First-principles data

compound & symmetry & system & theory & result \\
\hline
monoclinic Ag2HgGeS2Se2 & C2 & - & r2SCAN & lattice parameter along the a axis 13.14 Å; unit cell dimension b 5.746 Å; lattice parameter c 5.786 Å \\
CoPt3 & Pm-3m & Ti substituting for Co, 11.1% Ti & PBEsol & lattice parameter along the a axis 3.839 Å; ⟨d⟩ from the doped site to its 12 NNs 2.720 Å; lattice volume change on a per-atom basis 0.664 % \\
monoclinic K11SrNa4Ag8As8 & Cm & - & r2SCAN & lattice parameter along the a axis 15.76 Å; unit cell dimension b 11.79 Å; lattice parameter c 12.43 Å \\
trigonal HfZrSSe3 & P3m1 & - & r2SCAN+D3(BJ) & lattice parameter along the a axis 3.738 Å; lattice parameter c 24.45 Å \\
rhombohedral MgCN2 & R-3m & point defect Ge_Mg, 1 in every 13 substituted & r2SCAN & lattice parameter along the a axis 3.285 Å; lattice parameter c 14.17 Å; ⟨d⟩ from the doped site to its 6 NNs 2.346 Å; lattice volume change on a per-atom basis 1.610 % \\
tetragonal ordered Ta0.2Nb0.8Mo & P4/mmm & - & r2SCAN & lattice parameter along the a axis 3.218 Å; lattice parameter c 16.10 Å; ρ_calc 10.29 g/cm3; nearest-neighbor distance averaged over all atoms 2.786 Å; shortest nearest-neighbor distance 2.784 Å \\
orthorhombic TiMo & Pmmn & - & r2SCAN & lattice parameter along the a axis 3.161 Å; unit cell dimension b 4.469 Å; lattice parameter c 9.111 Å \\
Nb4Mo5 & P-3m1 & - & r2SCAN & lattice parameter along the a axis 4.524 Å; lattice parameter c 8.419 Å \\
tetragonal IrPt2Ni3Al6 & P4mm & - & r2SCAN & lattice parameter along the a axis 2.908 Å; lattice parameter c 18.35 Å \\
CaMn2NP & - & thin (100)-oriented layer, ca. 7 Å thick, in the ordered crystal's own setting & PBEsol & lattice parameter along the a axis 6.743 Å; unit cell dimension b 10.29 Å; nearest-neighbor distance averaged over all atoms 1.997 Å; thickness between the outermost atoms 5.393 Å \\
orthorhombic Zr3Pt4Si4 & Immm & - & r2SCAN & lattice parameter along the a axis 4.025 Å; unit cell dimension b 6.802 Å; lattice parameter c 13.05 Å \\
NbPtSi & Pnma & Ag substituting for Pt, 1 in 8 & r2SCAN & lattice parameter along the a axis 6.471 Å; unit cell dimension b 3.809 Å; lattice parameter c 7.442 Å; ⟨d⟩ from the doped site to its 4 NNs 2.491 Å; lattice volume change on a per-atom basis 0.628 % \\